| compound | space group | case | method | result |
|---|---|---|---|---|
| MnFePt₂Ni₄ | Pmm2 | - | PBEsol | density of states within about 0.2 eV of the Fermi level 0.857 states/eV per atom; spin polarisation near the Fermi level -17.98 %; largest spin moment on one atom 3.355 μB |
| Ag₂Se₃ | Immm | - | TM | density of states within about 0.2 eV of the Fermi level 0.354 states/eV per atom |
| LiTiPb₂O₆ | R3 | +3% axial strain in the [11̄00] direction | TASK | density of states within about 0.2 eV of the Fermi level 0.284 states/eV per atom |
| ZrTaNb | P3m1 | biaxially strained by -3.6% in the (0001) plane, cell otherwise fixed | r2SCAN | density of states within about 0.2 eV of the Fermi level 1.171 states/eV per atom; mean Fermi velocity 3.276 10⁵ m/s; energy relative to the unstrained cell 56.92 meV/atom; mean in-plane stress, positive in tension -13.75 GPa |
| CsCl-type PtAl | - | - | PBEsol | density of states within about 0.2 eV of the Fermi level 0.337 states/eV per atom; mean Fermi velocity 9.365 10⁵ m/s |
| Mg2Ni3As | R-3m | - | r2SCAN | density of states within about 0.2 eV of the Fermi level 0.506 states/eV per atom |
| BAl₄N₂P₃ | I4̄m2 | - | rev-vdW-DF2 | density of states within about 0.2 eV of the Fermi level 0.096 states/eV per atom |
| Ti₂TaV₃C₄ | P3̄m1 | at 12 GPa | PBEsol | density of states within about 0.2 eV of the Fermi level 0.542 states/eV per atom; spin polarisation near the Fermi level 4.32 %; largest spin moment on one atom 0.413 μB |